gallium nitride, interstitial boron atom (B_i), charge +1, no free-carrier scattering, averaged over directions by r2SCAN + T-matrix and Boltzmann transport (remark: this method missed its lab check on dopants that give free carriers; the defect's scattering is probably a little low) -> threshold defect concentration (lowering the lattice thermal conductivity at 300 K by 10%) 7.5e+18 cm⁻³, threshold defect concentration (lowering the lattice thermal conductivity at 300 K by 50%) 1e+20 cm⁻³
magnesium oxide, interstitial arsenic atom (As_i), charge -1, no free-carrier scattering by HSE06 (partly with r2SCAN force constants) + T-matrix and Boltzmann transport (remark: the same calculation in r2SCAN missed its lab check on dopants that give free carriers; the defect's scattering is probably a little low) -> threshold defect concentration (lowering the lattice thermal conductivity at 300 K by 10%) 8.7e+18 cm⁻³, threshold defect concentration (lowering the lattice thermal conductivity at 300 K by 50%) 1.1e+20 cm⁻³
silicon, molybdenum substitutional (Mo_Si), charge -1, 1 unpaired electron, no free-carrier scattering by HSE06 (partly with r2SCAN force constants) + T-matrix and Boltzmann transport (remark: the same calculation in r2SCAN missed its lab check on dopants that give free carriers; leaves out scattering by the defect's spin or reorientation; from a small supercell, whose images affect the defect strongly; the force constants are rough) -> threshold defect concentration (lowering the lattice thermal conductivity at 300 K by 10%) 3.3e+18 cm⁻³, threshold defect concentration (lowering the lattice thermal conductivity at 300 K by 50%) 7e+19 cm⁻³
indium gallium zinc oxide (#160), vacant O lattice site, ordered model, (1 Zn + 3 In)-coordinated O site, charge +2, no free-carrier scattering, averaged over directions by PBEsol (partly with r2SCAN force constants) + T-matrix and Boltzmann transport (remark: the same calculation in r2SCAN missed its lab check on dopants that give free carriers; the defect's scattering is probably a little low; the real, disordered material conducts heat much less well; a lower structure may have been missed; this charge state may not be the stable one) -> threshold defect concentration (lowering the lattice thermal conductivity at 300 K by 50%) 9.1e+20 cm⁻³
zinc selenide, zinc-site carbon (C_Zn), neutral by r2SCAN + T-matrix and Boltzmann transport (remark: this method missed its lab check) -> threshold defect concentration (lowering the lattice thermal conductivity at 300 K by 10%) 8.8e+18 cm⁻³, threshold defect concentration (lowering the lattice thermal conductivity at 300 K by 50%) 1.4e+20 cm⁻³
gallium antimonide, interstitial magnesium atom (Mg_i), charge +2, no free-carrier scattering by r2SCAN + T-matrix and Boltzmann transport (remark: this method missed its lab check on dopants that give free carriers; the defect's scattering is probably a little low) -> threshold defect concentration (lowering the lattice thermal conductivity at 300 K by 10%) 3.7e+19 cm⁻³, threshold defect concentration (lowering the lattice thermal conductivity at 300 K by 50%) 6.5e+20 cm⁻³
zinc-blende GaAs (F-43m), interstitial Cl, charge +1, no free-carrier scattering by r2SCAN + T-matrix and Boltzmann transport (remark: this method missed its lab check on dopants that give free carriers; the defect's scattering is probably a little low; rough, as an atom is too loosely held to be harmonic) -> threshold defect concentration (lowering the lattice thermal conductivity at 300 K by 10%) 7.1e+18 cm⁻³, threshold defect concentration (lowering the lattice thermal conductivity at 300 K by 50%) 1.2e+20 cm⁻³
carbon (#227), ruthenium substitutional (Ru_C), charge +1, 1 unpaired electron, no free-carrier scattering by r2SCAN + T-matrix and Boltzmann transport (remark: this method missed its lab check on dopants that give free carriers; leaves out scattering by the defect's spin or reorientation; rough, as its electronic state depends on the k-points; sensitive to a small gap between the defect's levels) -> threshold defect concentration (lowering the lattice thermal conductivity at 300 K by 10%) 1.2e+18 cm⁻³, threshold defect concentration (lowering the lattice thermal conductivity at 300 K by 50%) 1.8e+19 cm⁻³
indium arsenide, indium-site niobium (Nb_In), charge +1, 1 unpaired electron, no free-carrier scattering by HSE06 (partly with r2SCAN force constants) + T-matrix and Boltzmann transport (remark: the same calculation in r2SCAN missed its lab check on dopants that give free carriers; the defect's scattering is probably a little low; leaves out scattering by the defect's spin or reorientation; from a small supercell, whose images affect the defect strongly) -> threshold defect concentration (lowering the lattice thermal conductivity at 300 K by 10%) 1.2e+19 cm⁻³, threshold defect concentration (lowering the lattice thermal conductivity at 300 K by 50%) 2e+20 cm⁻³
zinc oxide, zinc-site rhodium (Rh_Zn), neutral, 3 unpaired electrons, averaged over directions by r2SCAN + T-matrix and Boltzmann transport (remark: this method missed its lab check; leaves out scattering by the defect's spin or reorientation) -> threshold defect concentration (lowering the lattice thermal conductivity at 300 K by 10%) 1e+19 cm⁻³, threshold defect concentration (lowering the lattice thermal conductivity at 300 K by 50%) 2.6e+20 cm⁻³
ZnTe (F-43m), H on Te's site, charge +1, H relaxed off the site, like an interstitial beside a vacancy, no free-carrier scattering by PBEsol (partly with r2SCAN force constants) + T-matrix and Boltzmann transport (remark: the same calculation in r2SCAN missed its lab check on dopants that give free carriers; the defect's scattering is probably a little low) -> threshold defect concentration (lowering the lattice thermal conductivity at 300 K by 10%) 2.5e+18 cm⁻³, threshold defect concentration (lowering the lattice thermal conductivity at 300 K by 50%) 3.5e+19 cm⁻³
3C-SiC (F-43m), Re on Si's site, charge +1, 2 unpaired electrons, no free-carrier scattering by PBEsol (partly with r2SCAN force constants) + T-matrix and Boltzmann transport (remark: the same calculation in r2SCAN missed its lab check on dopants that give free carriers; the defect's scattering is probably a little low; leaves out scattering by the defect's spin or reorientation) -> threshold defect concentration (lowering the lattice thermal conductivity at 300 K by 10%) 1.5e+18 cm⁻³, threshold defect concentration (lowering the lattice thermal conductivity at 300 K by 50%) 3.7e+19 cm⁻³
β-silicon nitride, silicon-site zinc (Zn_Si), neutral, 2 unpaired electrons, averaged over directions by r2SCAN + T-matrix and Boltzmann transport (remark: this method missed its lab check; leaves out scattering by the defect's spin or reorientation; may not be converged in the phonon mesh; this method makes the pure crystal's conductivity far too high; a defect's relative effect may be much too large; the force constants are rough; sensitive to a small gap between the defect's levels) -> threshold defect concentration (lowering the lattice thermal conductivity at 300 K by 10%) 2.4e+18 cm⁻³, threshold defect concentration (lowering the lattice thermal conductivity at 300 K by 50%) 3.5e+19 cm⁻³
beta-gallium oxide (#12), gallium-site gadolinium (Gd_Ga), octahedral Ga site, neutral, averaged over directions by r2SCAN + T-matrix and Boltzmann transport (remark: this method missed its lab check) -> threshold defect concentration (lowering the lattice thermal conductivity at 300 K by 10%) 1.8e+19 cm⁻³, threshold defect concentration (lowering the lattice thermal conductivity at 300 K by 50%) 4.1e+20 cm⁻³